MS-PBEl predicts that face-centered cubic argon has an effective mass of electrons of 0.63 m0. As measured, Ar (Fm-3m) has an electron mass of 0.45 m_e (solid, from Wannier series of CH3I impurity, impurity exciton spectra).
HSE06 gives HfO8P2Sr (P-3m1, #164) an effective mass of electrons of 0.68 m0.
rMS-RPBEl predicts that tetragonal SrSnO3 (I4/mcm) (-3.6% uniaxial strain along [110]) has an effective mass of electrons of 0.30 m0.
optPBE-vdW gives C13H9BrN2O2Se (P2_1/c, #14) an effective mass of electrons of 5.29 m0.
HSE06 gives HfO2 (Pa-3) (on the lattice of PtO2) an effective mass of electrons of 0.56 m0.
r2SCAN gives 4H-zinc monosulfide (P6_3mc, #186) an effective mass of electrons of 0.19 m0. Experimentally, ZnS (phase not stated) has an electron mass of 0.28 m_e (300 K).
r2SCAN+D3(BJ) predicts that Zr4N4BrClI2 (Ama2) has an effective mass of electrons of 0.49 m0.
r2SCAN+D3(BJ) gives C5H8O3S2 (P2_1/c, #14) an effective mass of electrons of 2.32 m0.
PBEsol predicts that Al2Mg3O8Si (Cm, #8) has an effective mass of electrons of 0.35 m0.
TM predicts that AlSbSe (Cm, #8) has an effective mass of electrons of 0.57 m0.
PBEsol predicts that Pb5S2SeTe2 (I4mm, #107) ((110) in-plane biaxial strain of +1%) has an effective mass of electrons of 0.40 m0.
HSE06 predicts that zinc monoxide (ZnO) (P6_3mc, #186) has an effective mass of electrons of 0.24 m0. Experiment gives ZnO (wurtzite, P63mc) an electron mass of 0.28 m_e (isotropic).
WC gives Br6CsGa (P1, #1) (remark: doubtful) an effective mass of electrons of 2.34 m0.
HSE06 predicts that La4O10PbSn (P2/m, #10) (+4.5% uniaxial strain parallel to [010]) has an effective mass of electrons of 0.44 m0.
r2SCAN+D3(BJ) gives AsBi2Se2 (C2/m, #12) (remark: doubtful: the gap is so narrow that the bands may be inverted) an effective mass of electrons of 0.16 m0.
GLLB-SC gives CaIrO3-type aluminum(III) oxide (at p = 3 GPa) an effective mass of electrons of 0.42 m0.
HSE06 gives spinel zinc gallium oxide an effective mass of electrons of 0.27 m0.
LDA gives BaBi2S4 (Cmcm, #63) an effective mass of electrons of 0.25 m0.
r2SCAN gives Cd3Mg5S4Se4 (P3m1, #156) an effective mass of electrons of 0.23 m0.
vdW-DF2 predicts that alpha-krypton(II) fluoride (at p = 2 GPa) has an effective mass of electrons of 1.02 m0.
PBEsol gives Ag2MgS4Sn (I-42m, #121) an effective mass of electrons of 0.11 m0.
HSE06 gives tetragonal perovskite lead(II) titanate (sheared by +1.5% between the [110] and [001] axes) (remark: doubtful) an effective mass of electrons of 1.01 m0.
r2SCAN gives Rb2CuAuCl2Br4 (I4/mmm) an effective mass of electrons of 0.25 m0.
r2SCAN+D3(BJ) gives C18H8N4O2 (C2/m, #12) (-2% uniaxial strain parallel to [100]) (remark: doubtful) an effective mass of electrons of 2.48 m0.